- gas-phase dissociative ionization e⁻ + GeMe3(OPh) → GeMe2(OPh)⁺ + CH3 + 2 e⁻: PBE0-D3(BJ)//ωB97X-D3(BJ) (remark: not checked against measurements) thermochemical threshold Eth(0 K) 9.72 eV
- a bilayer of WSSe (S-W-Se from the bottom) on WSSe (Se-W-S from the bottom) in AbA BcB stacking, sites lettered from the bottom, anions in capitals: rev-vdW-DF2 with spin-orbit coupling (remark: not checked against measurements) valence band maximum at the Γ point with respect to the top-surface vacuum level -4.764 eV, fraction of the VBM state localized on layer 1 from the bottom 47 %, fraction of the VBM state localized on layer 2 from the bottom 53 %, energy of the conduction band bottom at 0.55 of the Γ-to-K line with the top-side vacuum level set to zero -3.802 eV, fraction of the CBM state localized on layer 1 from the bottom 65 %, fraction of the CBM state localized on layer 2 from the bottom 35 %